{"formula": "single-layer AgBiP₂S₆ with the CuInP₂S₆ structure", "case": "P up, relaxed from a polar starting geometry", "xc": "r²SCAN+rVV10", "remark": "this method missed its lab check; it has no polar well", "mobile-cation height above the midplane [angstrom]": 0.128}